First-principles data

Calculations on one Ne atom in a-TiO2 (at the migration bottleneck of one glass model, inside a ring with 7 Ti and 7 O members, centred 1.62 Å from the nearest atom before gas insertion, tightest contact 2.18 Å from guest Ne to host O) with transition-state theory on r2SCAN+rVV10 (remark: not checked against measurements; a learned potential made the glass; bonds of the glass change; the barrier is only a lower bound for its path; uncertain by an order of magnitude or more; a real film may be far more permeable) yield a log10 of the permeability in mol/(m s Pa) (that cell's, dilute gas, 25 °C) of -47.6, a log10 of the permeability in mol/(m s Pa) (that cell's, dilute gas, 200 °C) of -35.2 and a log10 of the permeability in mol/(m s Pa) (that cell's, dilute gas, 400 °C) of -28.9.